DFT results

Mo (space group Im-3m, No. 229), Re on Mo's site at the 1/2⟨111⟩ 71° mixed dislocation, Burgers vector 1/2⟨111⟩, line along ⟨111⟩, glide plane (110), one defect per 8.1 Å of line / GGA-PBEsol / nearest-neighbor distance of Re at the dislocation core 2.45 angstrom / Löwdin charge on Re at the dislocation core 0.15 e / distance from the dislocation core center to the most stable site 1.2 angstrom / percentage excess in Voronoi volume at its preferred site in the pristine core -3.4 %